Computed values

formula, case, method, remark, result
gaseous AlHFCl, name: chlorofluorohydridoaluminium, G0W0@ωB97X-D3(BJ)//ωB97X-D3(BJ), not checked against measurements, "vertical ionization energy from occupied level 8 (counted from the HOMO, degenerate levels as one) 36.6 eV"
gaseous InMe2(OH), name: hydroxodimethylindium, G0W0@ωB97X-D3(BJ)//ωB97X-D3(BJ), not checked against measurements, "vertical ionization energy from occupied level 8 (counted from the HOMO, degenerate levels as one) 24.1 eV; vertical ionization energy from occupied level 9 (counted from the HOMO, degenerate levels as one) 24.5 eV; vertical ionization energy from occupied level 10 (counted from the HOMO, degenerate levels as one) 29.1 eV"
gaseous ZnEt(NHMe), name: ethyl(methylamido)zinc, G0W0@ωB97X-D3(BJ)//ωB97X-D3(BJ), not checked against measurements, "vertical ionization energy from occupied level 8 (counted from the HOMO, degenerate levels as one) 14.8 eV; vertical ionization energy from occupied level 9 (counted from the HOMO, degenerate levels as one) 15.2 eV; vertical ionization energy from occupied level 10 (counted from the HOMO, degenerate levels as one) 16.6 eV; vertical ionization energy from occupied level 11 (counted from the HOMO, degenerate levels as one) 16.9 eV; vertical ionization energy from occupied level 12 (counted from the HOMO, degenerate levels as one) 20.0 eV; vertical ionization energy from occupied level 13 (counted from the HOMO, degenerate levels as one) 21.1 eV"
gaseous SnMe3(dmae), name: (2-dimethylaminoethoxo)trimethyltin, G0W0@ωB97X-D3(BJ)//ωB97X-D3(BJ), not checked against measurements, "vertical ionization energy from occupied level 8 (counted from the HOMO, degenerate levels as one) 13.3 eV; vertical ionization energy from occupied level 9 (counted from the HOMO, degenerate levels as one) 13.5 eV; vertical ionization energy from occupied level 10 (counted from the HOMO, degenerate levels as one) 13.9 eV; vertical ionization energy from occupied level 11 (counted from the HOMO, degenerate levels as one) 14.2 eV; vertical ionization energy from occupied level 12 (counted from the HOMO, degenerate levels as one) 14.4 eV; vertical ionization energy from occupied level 13 (counted from the HOMO, degenerate levels as one) 14.7 eV"